Compound	Symmetry	System	Theory	Result	expt.
wurtzite AlP	-	+2% biaxial strain in the (0001) plane, other dimensions held	HSE06@PBE	theoretical electronic band gap 2.62 eV	unstrained AlP (phase not stated): band gap = 2.5 eV (indirect, at low temperature)
La4Sb3	I-43d	-2.4% uniaxial strain along [111], other dimensions held	PW91	density of electronic states g(E) within roughly 0.4 eV on either side of the Fermi level 0.870 states/eV per atom	-